Simulation summary

formula; space group; case; theory; remark; result
Hf3TiIn (001) surface; Cmcm, no. 63; 4.4 Å film; r2SCAN+SOC; -; electronic density of states near the Fermi level (within about 0.2 eV) 1.062 states/eV per atom
Nb2Sn; I4/mmm; (001) surface, 13.6 Å film; r2SCAN+SOC; -; electronic density of states near the Fermi level (within about 0.2 eV) 0.896 states/eV per atom
Fe2Ni3Cu (110) surface; P4/mmm, no. 123; 5.3 Å film; DFT (PBEsol); -; "electronic density of states near the Fermi level (within about 0.2 eV) 1.050 states/eV per atom; maximum local spin moment 2.979 μB"
ordered Ba0.5Sr1.5Zn (110) surface; P4mm, no. 99; 8.3 Å film; HISS; doubtful; electronic density of states near the Fermi level (within about 0.2 eV) 0.916 states/eV per atom
Ir3Ga2Al; P4/mmm; -; optB86b-vdW; -; electronic density of states near the Fermi level (within about 0.2 eV) 0.378 states/eV per atom
IrIn3 (010) surface; Cmcm, no. 63; 9.6 Å film; DFT (PBEsol); -; electronic density of states near the Fermi level (within about 0.2 eV) 0.518 states/eV per atom
AgInTiS3; -; (010)-oriented film, about 8 Å thick (on the ordered crystal's own axes), with Hg for the outermost In; vdW-DF3-opt1; -; electronic density of states near the Fermi level (within about 0.2 eV) 0.350 states/eV per atom
Fe2PtNi (100) surface; I4/mmm, no. 139; 7.3 Å film; r2SCAN+rVV10; -; "electronic density of states near the Fermi level (within about 0.2 eV) 0.827 states/eV per atom; spin polarisation of the electronic states near the Fermi level -71.22 %; maximum local spin moment 3.340 μB"
Ca5Ag; P4/mmm; -; hybrid DFT (HSE06); -; electronic density of states near the Fermi level (within about 0.2 eV) 0.865 states/eV per atom
Sc4HfPd5; P4/mmm; -; HSEsol; -; electronic density of states near the Fermi level (within about 0.2 eV) 0.525 states/eV per atom
TaCo2Ga; Fm-3m; (110) surface, 8.3 Å film; DFT (PBEsol); -; "electronic density of states near the Fermi level (within about 0.2 eV) 0.849 states/eV per atom; spin polarisation of the electronic states near the Fermi level 3.41 %; maximum local spin moment 0.247 μB"
Zr2Ta2WC5 (100) surface; C2/m, no. 12; 18.4 Å film; vdW-DF3-opt2; -; electronic density of states near the Fermi level (within about 0.2 eV) 0.318 states/eV per atom